We ran r2SCAN, harmonic on hexagonal LiZnSb and found that its ratio of upper to lower edge energy of the lowest-energy phonon gap with the r2SCAN meta-GGA (taken as 1 if gapless) is 1, its highest r2SCAN phonon frequency is 281 1/cm and its min. optical phonon freq. at Γ (DFT-r2SCAN, neg. if imag.) is 66 1/cm.

When FeOCl-type TiNBr is calculated with r2SCAN+D4 (remark: or more), the maximum directional electron effective mass is 50 m_0 and the hole effective mass in the heaviest direction is 50 m_0.